Crystal, Case, Theory, Remark, Result
"Ru(0001), with a full layer of H in fcc hollows", "N atom (in C16H41HfN4, which has no bond to the surface; bonded to H, 2 C and Hf) of reacted Hf(NEt2)4 (turned into C16H41HfN4 (with H from the slab, with no bond to the surface)), coverage 0.63 per nm²", r2SCAN ΔSCF on r2SCAN+rVV10 geometries, not checked against measurements; other products may be lower; the hole is probably overscreened in this small cell, "core-level N 1s binding-energy shift (relative to N bonded to 2 C and Hf in gaseous Hf(NEt2)4, after adding the adsorbate-free surface's work function) 3.26 eV; final-state (screening) part of the N 1s shift (relative to N bonded to 2 C and Hf in gaseous Hf(NEt2)4, after adding the adsorbate-free surface's work function) -0.96 eV"
SiO₂ over Si₃N₄, N atom (bonded to 3 Si at 1.68 to 1.77 Å; bonded to the added Si; 6.5 Å into the amorphous Si3N4 from the other interface) at interstitial Si (charge 0; 6.6 Å into the amorphous Si3N4 from the interface) in a stack, HSE06 ΔSCF, atoms' shifts narrowly missed their lab check; one small model of the interface; includes a wider rearrangement of the stack; a bond of the stack has broken; not converged with the cell's size, nitrogen 1s binding energy minus its average over the interior of the amorphous Si₃N₄ lacking the defect -0.64 eV
α-cristobalite SiO₂(101) surface with 4.9 single silanol groups per nm², "N atom (in C6H20N4Ta; bonded to 2 C and Ta; accepting an H bond from O) of the adsorbed product of the step O-Ta(NMe2)4* + NH3 → O-Ta(NH2)(NMe2)3* + HNMe2 (earlier: Ta(NMe2)5 binds at O-H and loses NMe2 as HNMe2), surface coverage 0.61 nm⁻²", r2SCAN ΔSCF on r2SCAN+rVV10 geometries, not checked against measurements; the product may have lower forms, "ΔBE(N 1s) referenced to N with 2 C neighbors and one Ta neighbor in gaseous Ta(NMe2)5, 5-atom average 1.28 eV; initial-state effect on the N 1s CLBE shift, referenced to N bonded to 2 C and Ta in Ta(NMe2)5 vapor, mean over 5 such atoms 1.82 eV; final-state component of the N 1s XPS shift relative to N with 2 C and Ta neighbors in gaseous pentakis(dimethylamido)tantalum, a mean over 5 such atoms -0.54 eV"